Computed values

AuSnAs [P3m1] by SevenNet-0 (machine-learned potential) -> shear modulus (Hill average) 11.61 GPa, Young's modulus (Hill average) 32.76 GPa, elastic constant C11 74.06 GPa, elastic constant C12 49.15 GPa, elastic constant C13 56.50 GPa, elastic constant C33 77.30 GPa
tetragonal perovskite SnTiO3 by PET-MAD-S 1.6+D3(BJ) (machine-learned potential) -> shear modulus (Hill average) 38.80 GPa, Young's modulus (Hill average) 96.69 GPa, elastic constant C11 174.4 GPa, elastic constant C12 78.96 GPa, elastic constant C13 45.97 GPa, elastic constant C33 45.06 GPa
LiAlS2 [R3m] by r2SCAN meta-GGA -> shear modulus (Hill average) 20.53 GPa, Young's modulus (Hill average) 55.72 GPa, elastic constant C11 142.1 GPa, elastic constant C12 49.54 GPa, elastic constant C13 18.14 GPa, elastic constant C33 132.1 GPa
SrPbGe [Pnma] by MACE-MPA-0 (machine-learned potential) -> shear modulus (Hill average) 10.29 GPa, Young's modulus (Hill average) 28.17 GPa, highest zone-centre vibration of the computed cell 119.0 cm⁻¹, Poisson's ratio (Hill average) 0.369, longitudinal speed of sound in a polycrystal 2.699 km/s, transverse speed of sound in a polycrystal 1.230 km/s